{"formula": "(1 0 0)-oriented O2Si surface", "sg": "I-42d", "xc": "r²SCAN", "remark": "may be polar", "surface energy [J/m2]": 3.25, "measured": "O2Si (phase not stated): mean surface energy 0.3 J/m²"}
{"formula": "(1 1 0)-oriented GeIn2Te surface", "sg": "I-42d", "xc": "the study of adsorption in HSE06 (starting from r2SCAN+rVV10's structures)", "adsorption energy of H by HSE06 [eV]": 0.19}
{"formula": "HfMn2Ti6", "sg": "C2/m", "xc": "r²SCAN", "density [g/cm³]": 6.64, "energy above competing phases [meV/atom]": 18, "cohesive energy [eV/atom]": 4.59, "states at Fermi level [per eV per atom]": 0.86}
{"formula": "Cu6ScO8", "sg": "Fm-3m", "case": "(111) surface", "xc": "r²SCAN", "adsorption energy of O by r2SCAN [eV]": 2.72, "adsorption energy of OH by r2SCAN [eV]": 0.46, "adsorption energy of O less that of OH by r2SCAN [eV]": 2.26}
{"formula": "(10-11)-oriented Mg2Sb2Sr surface", "sg": "P-3m1", "xc": "r2SCAN+rVV10", "surface energy [J/m2]": 0.55}
{"formula": "Li4P2O7", "sg": "P-1", "xc": "r²SCAN", "net magnetic moment [μB/atom]": 0.00}
{"formula": "Ca3CuSi2", "sg": "Pnma", "xc": "r2SCAN+rVV10", "shear modulus [GPa]": 23, "Young's modulus [GPa]": 60}
{"formula": "Hg5STe4", "sg": "R3m", "xc": "HSE06", "calculated band gap [eV]": 0.00}
{"formula": "GeMn6Si", "sg": "C2/m", "xc": "r²SCAN", "formation energy [eV/atom]": -0.18}
{"formula": "Co2FeMn", "sg": "P4/mmm", "xc": "r²SCAN", "bulk modulus [GPa]": 190}
{"formula": "Cs8K8Pb15PdCl48", "sg": "P1", "xc": "r2SCAN+rVV10", "volume [Å³/atom]": 32.5}
{"formula": "GeTe4Y2", "sg": "Fd-3m", "xc": "r2SCAN+rVV10", "density [g/cm³]": 5.09, "energy above competing phases [meV/atom]": 101, "cohesive energy [eV/atom]": 4.36}
{"formula": "CaCrTi(PO4)3", "sg": "R3c", "case": "(11-20) surface", "xc": "r2SCAN+U", "surface energy [J/m2]": 1.16}
{"formula": "YRe2", "sg": "P63/mmc", "case": "(0001) surface", "xc": "r²SCAN", "surface energy [J/m2]": 2.21}
{"formula": "YInS3", "sg": "Cmc21", "xc": "HSE06+D3", "volume [Å³/atom]": 24.8}
{"formula": "Te2Ti3", "sg": "I4/mmm", "xc": "r2SCAN+D4", "barrier to sliding [meV/Å²]": 4.55, "barrier to sliding, at the harder gap if there are two [meV/Å²]": 4.55}
{"formula": "ThTaN3", "sg": "Pm-3m", "case": "(211) surface", "xc": "r2SCAN+rVV10", "remark": "perhaps lowered by a distortion", "surface energy [J/m2]": 1.24}
{"formula": "ilmenite-type O3TiZn", "xc": "r2SCAN+rVV10", "net magnetic moment [μB/atom]": 0.00}
{"formula": "AgSnSe2", "sg": "R-3m", "case": "(10-17) surface", "xc": "RPBE", "surface energy [J/m2]": 0.16}
{"formula": "Al2C3Hf5", "sg": "R-3m", "case": "Cu in an interstitial position (Cu_i)", "xc": "r²SCAN", "binding energy of one added Cu atom [eV]": 0.63, "volume that one added Cu atom takes up [Å³]": 4.8, "change of the cell's net moment with one Cu atom added [μB]": 0.00}
{"formula": "Au7Cr", "sg": "Fm-3m", "xc": "r²SCAN", "largest atomic moment [μB]": 3.93, "magnetisation [T]": 0.38, "size of the spin polarisation at Fermi level [%]": 23, "lead of parallel spins over the best other order [meV per magnetic atom]": 48}
{"formula": "La10O3Si8", "sg": "P6/mmm", "xc": "r²SCAN", "formation energy [eV/atom]": -1.49}
{"formula": "(0 1 0)-oriented HfO4Ti surface", "sg": "Cmmm", "xc": "r²SCAN", "surface energy [J/m2]": 1.13}
{"formula": "Ti12AlSi3C8", "sg": "P63/mmc", "xc": "r²SCAN", "volume [Å³/atom]": 12.2}
{"formula": "NiPt3Si4", "sg": "P2_1/m", "case": "P in an interstitial position (P_i)", "xc": "r²SCAN", "volume that one added P atom takes up [Å³]": 20.1, "change of the cell's net moment with one P atom added [μB]": 0.00}
{"formula": "(0 1 1)-oriented Al2Ca3N4 surface", "sg": "P2_12_12_1", "case": "alternative termination", "xc": "r²SCAN", "surface energy [J/m2]": 1.41}
{"formula": "Cd2Mg2Se3Te", "sg": "C2", "case": "Tl dopant on a Cd site (Tl_Cd)", "xc": "the study of a defect (r2SCAN+rVV10, along one configuration coordinate)", "width of the defect's emission band at half its height, at 300 K [eV]": 0.40, "defect's Huang-Rhys factor": 29.6}
{"formula": "(1 0 0)-oriented B1 LaSb surface", "xc": "r2SCAN+rVV10", "surface energy [J/m2]": 0.68}
{"formula": "Cu2Al2SeS3", "sg": "C2", "xc": "r²SCAN", "calculated band gap [eV]": 2.02}
{"formula": "Cu2BeSnTe4", "sg": "I-42m", "case": "(112) surface", "xc": "the study of adsorption in HSE06 (starting from r2SCAN+rVV10's structures)", "remark": "on one of two sides that nearly tie", "adsorption energy of O by HSE06 [eV]": 0.86, "adsorption energy of O less that of S by HSE06 [eV]": 0.473}
{"formula": "(1 1 0)-oriented ErIrNi surface", "sg": "Imma", "case": "without spin polarization", "xc": "r²SCAN", "surface energy [J/m2]": 1.95}
{"formula": "Ge7HfS48Si16", "sg": "C2", "xc": "r2SCANh", "net magnetic moment [μB/atom]": 0.00}